First-principles data

RPBE on r²SCAN geometries predicts that dissolved Al in Nb4N3 (I4/mmm) (rich limits set by the pure elements or spontaneous vacancies, ignoring other compounds) (remark: the same calculation in r2SCAN missed its lab check) has an equilibrium activation energy Q for diffusion via Nb vacancies in the Nb-rich limit, measured from its lowest-energy site of 4.50 eV and an equilibrium activation energy Q for diffusion via Nb vacancies in the N-rich limit, measured from its lowest-energy site of 3.13 eV.
optB86b-vdW on r²SCAN geometries gives Si impurity in NbN (niobium(III) nitride) (P6̄m2) (element-rich limits at μi = μi(pure element) or where a vacancy formation energy reaches zero, other compounds neglected) (remark: the same calculation in r2SCAN missed its lab check) an equilibrium activation energy Q for diffusion via Nb vacancies in the Nb-rich limit, measured from its lowest-energy site of 6.82 eV, an equilibrium activation energy Q for diffusion via N vacancies in the Nb-rich limit, measured from its lowest-energy site of 5.00 eV, an equilibrium activation energy Q for diffusion via Nb vacancies in the N-rich limit, measured from its lowest-energy site of 3.13 eV and an equilibrium activation energy Q for diffusion via N vacancies in the N-rich limit, measured from its lowest-energy site of 11.98 eV.